Computed values

With r²SCAN, we obtain for copper replacing magnesium in BaMgF4 (barium magnesium tetrafluoride) (space group Cmcm, no. 63) (substituted fraction x = 1/4) a substitution energy of 5.90 eV.
With r2SCAN+SOC, we obtain for Au substituting for Ga in Ti2GaN (space group P63/mmc) (1 in 8) a substitution energy of 0.33 eV.
Calculations on Ag substituting for Zn in MgHgZn2Se4 (space group I-42m) (1 in 8) with r2SCAN+D4 yield a substitution energy of 2.18 eV.
With GGA-PBEsol, we obtain for tantalum replacing zinc in zinc metasilicate ilmenite (substituted fraction x = 1/8) a substitution energy of 2.62 eV.
Calculations on scandium replacing hafnium (site 2 of 3) in Hf3Ta2NbC6 (space group P3m1, no. 156) (substituted fraction x = 1/9) with r²SCAN (remark: doubtful) yield a substitution energy of 0.50 eV.
With SevenNet-l3i5 (machine-learned potential), we obtain for bismuth replacing tin in Sr2Ni4SnAs3 (space group P-4m2, no. 115) (substituted fraction x = 1/4) a substitution energy of 0.58 eV.
Calculations on nitrogen replacing oxygen (3-fold site) in BaV3O8 (space group R-3, no. 148) (substituted fraction x = 1/24) with GGA-PBEsol yield a substitution energy of 3.15 eV.
Calculations on arsenic replacing selenium (site 1 of 3) in ZrSn4S7Se3 (space group P3m1, no. 156) (substituted fraction x = 1/9) with MS0 (remark: doubtful: it includes the strain energy of another functional's geometry) yield a substitution energy of 1.74 eV.
Calculations on zinc replacing aluminum (next to 8 Al, 2 Nb, 1 Ta and 1 W) in TaNbWAl9 (space group Fmm2, no. 42) (substituted fraction x = 1/27) with r2SCAN-L (remark: doubtful: it includes the strain energy of another functional's geometry) yield a substitution energy of -0.10 eV.
Calculations on bismuth replacing tin in kesterite BeCu2SnSe4 (substituted fraction x = 1/4) with WC (remark: doubtful: it includes the strain energy of another functional's geometry) yield a substitution energy of 0.97 eV.
Calculations on germanium replacing silicon in Ta2MoSi2 (space group P4/mbm, no. 127) (substituted fraction x = 1/12) with r2SCAN-L (remark: doubtful: it includes the strain energy of another functional's geometry) yield a substitution energy of 0.78 eV.
Calculations on iridium replacing cobalt in cubic Laves phase TaCo2 (substituted fraction x = 1/16) with GGA-PBEsol yield a substitution energy of -0.24 eV.
Calculations on arsenic replacing phosphorus (site 2 of 2) in Y6P3TeSe2 (space group P-1, no. 2) (substituted fraction x = 1/9) with DFT-LDA (remark: doubtful: it includes the strain energy of another functional's geometry) yield a substitution energy of 0.28 eV.
Calculations on arsenic replacing oxygen (1-fold site) in tetragonal lead(II) titanate (space group P4mm, no. 99) (substituted fraction x = 1/18) with DFT-LDA (remark: doubtful: it includes the strain energy of another functional's geometry) yield a substitution energy of 6.41 eV.
Calculations on Pd substituting for Cu in YCuOSe (space group P4/nmm) (1 in 8) with vdW-DF3-opt1 (remark: doubtful: it includes the strain energy of another functional's geometry) yield a substitution energy of 0.42 eV.
With r²SCAN, we obtain for iodine replacing tellurium in Pd5Ag2Te (space group I4mm, no. 107) (substituted fraction x = 1/4) a substitution energy of 1.54 eV.
Calculations on scandium replacing cadmium in orthorhombic cadmium diphosphide (substituted fraction x = 1/16) with r²SCAN yield a substitution energy of -0.66 eV.
Calculations on potassium replacing lanthanum in LaYIn6 (space group P4/mmm, no. 123) (substituted fraction x = 1/4) with GGA-PBEsol yield a substitution energy of 2.37 eV.
Calculations on nitrogen replacing carbon (next to 4 Si) in GeSi2C2Sn (space group Pmm2, no. 25) (substituted fraction x = 1/8) with HSE (remark: doubtful: it includes the strain energy of another functional's geometry) yield a substitution energy of -0.29 eV.
Calculations on indium replacing gallium in GaAl5 (space group P-6m2, no. 187) (substituted fraction x = 1/4) with r2SCAN+D3(BJ) yield a substitution energy of 0.54 eV.
With optB88-vdW, we obtain for platinum replacing palladium in WPdNi6 (space group P4/mmm, no. 123) (substituted fraction x = 1/4) (remark: doubtful: it includes the strain energy of another functional's geometry) a substitution energy of -0.28 eV.
Calculations on nickel replacing manganese in VCr2Mn (space group I4/mmm, no. 139) (substituted fraction x = 1/8) with MACE-MPA-0 (machine-learned potential) yield a substitution energy of 0.54 eV.
With GGA-PBEsol, we obtain for Fe substituting for V in VCo3 (space group Pm-3m) (1 in 8) a substitution energy of 1.48 eV.
With r²SCAN, we obtain for hafnium replacing tin in Cu3Au-type Ni3Sn (substituted fraction x = 1/8) a substitution energy of -1.34 eV.